Computed values

crystal; case; functional; remark; result
amorphous SiO₂ bearing 4.1 OH groups per square nanometer; "C atom (in a molecule with no bond to the surface; bonded to 2 H and 2 C; one of 2 alike) of intact adsorbed BuPO3H2, θ = 0.69 nm⁻²"; HSE06 ΔSCF on r2SCAN+rVV10 geometries; "its lab check passed, but had no case like this; one small patch, and a learned potential made the glass; the surface is metastable, as it has a lower form"; EB(C 1s) (adsorbate-free surface E_vac = 0, calibrated to one experimental line) 290.01 eV
(2×2)-O/Ru(0001) (0.25 ML, hcp hollow); "C atom (in C3H9Si; bonded to 3 H and Si; one of 3 alike) of reacted SiMe3Cl (split into C3H9Si (on O) and Cl (on Ru)), θ = 0.99 nm⁻²"; r2SCAN ΔSCF on r2SCAN+rVV10 geometries; "its lab check passed, but had no case like this; other products may be lower"; C 1s binding energy (referenced to the Fermi level, calibrated to one measured line) 283.82 eV
hydroxylated α-Al₂O₃(0001) surface with 15.3 bridging OH groups per nm²; "C atom (in a molecule with no bond to the surface; bonded to 3 H and C) of intact adsorbed acetic acid, θ = 0.73 nm⁻²"; HSE06 ΔSCF on r2SCAN+rVV10 geometries; -; EB(C 1s) (adsorbate-free surface E_vac = 0, calibrated to one experimental line) 290.45 eV
hydroxylated m-HfO₂(-111) slab with 2.3 singly coordinated and 2.3 bridge-bonded OH groups per nm² of surface; C atom (bonded to 2 H, N and C) of intact adsorbed BuNH2, θ = 0.76 nm⁻²; r2SCAN ΔSCF on r2SCAN+rVV10 geometries; its lab check passed, but had no case like this; EB(C 1s) (adsorbate-free surface E_vac = 0, calibrated to one experimental line) 291.04 eV